5-layer stack of MoS2 in AbA BcB CbC BcB CbC stacking, sites lettered from the bottom, anions in capitals | HSE06 on r2SCAN+rVV10 geometries (remark: not checked against measurements) | CBM at K vs. vacuum (top surface): -4.266 eV | contribution of layer 1 from the bottom to the conduction band minimum: 100 % | contribution of layer 2 from the bottom to the conduction band minimum: 0.00 % | contribution of layer 3 from the bottom to the conduction band minimum: 0.00 % | contribution of layer 4 from the bottom to the conduction band minimum: 0.00 % | contribution of layer 5 from the bottom to the conduction band minimum: 0.00 %
amorphous In2O3, O atom (bonded to 4 In at 2.12 to 2.28 Å), defect-free, quenched sample 4 | HSE06 on r2SCAN geometries (remark: such values missed their lab check; a learned potential made the glass) | C_Q(¹⁷O): -3.31 MHz